{"formula": "WGe", "sg": "#198", "xc": "HSEsol", "volume [Å³/atom]": 15}
{"formula": "TlHCl2", "sg": "R-3m", "xc": "DFT-LDA", "CBM effective mass [m_0]": 0.56}